Computed values

At the GGA-PBEsol level, a NiAg₈(1 1 0) slab (space group I4/mmm) (12.0 Å film) shows a surface energy of 1.1 J/m².

According to HSE06 hybrid DFT, an ordered Sn₀.₅Ge₀.₅O₂(0 0 1) slab (space group C2/m) (14.8 Å film) has a mean distance to the nearest neighbour of 1.912 Å, a distance between the film's outermost nuclei of 14.20 Å and a shortest distance between two atoms of 1.830 Å.